Al2NP(11-20) slab (space group P3m1, No. 156), 10.5 Å thick film; DFT (PBE); mean nearest-neighbor separation: 1.989 Å; slab thickness between the outermost nuclei: 9.914 Å; minimum nearest-neighbour distance: 1.816 Å
Mo4GaSe4S4 (space group Cm, No. 8), neutral V_S (site 3 of 3), 26-atom supercell; DFT (PBEsol) (remark: doubtful); electronic DOS in a window of about ±0.4 eV centered on the Fermi energy: 0.368 states/eV per atom; spin polarisation in the vicinity of the Fermi level: -6.38 %